{"formula": "alpha-quartz SiO2", "sg": "P3221", "case": "C on O's site next to P on Si's site, charge 0, spin 1/2, about C1 symmetry, nucleus: O with 1 P at 1.57 Å and 1 Si at 1.64 Å, 2.65 Å from the atom with the most spin", "xc": "PBEsol on HSE06 geometries", "isotropic hyperfine interaction with the oxygen-17 nucleus [MHz]": -25.7, "A_dip(¹⁷O) (A∥ = A_iso + 2A_dip) [MHz]": -7.11, "electric quadrupole interaction constant eQV_zz/h of O-17 [MHz]": -6.81, "local spin population from Voronoi analysis [electrons]": 0.044}
{"formula": "monoclinic HfO2", "case": "iron at the hafnium position, charge -1, spin 5/2, about C1 symmetry, nucleus: O with 1 Fe at 1.96 Å and 2 Hf at 2.02 to 2.11 Å, 1.96 Å from the atom with the most spin", "xc": "r2SCAN on HSE06 geometries", "remark": "in a test radical the isotropic part was over 25% off the all-electron value", "isotropic hyperfine interaction with the oxygen-17 nucleus [MHz]": -16.2, "A_dip(¹⁷O) (A∥ = A_iso + 2A_dip) [MHz]": -2.93}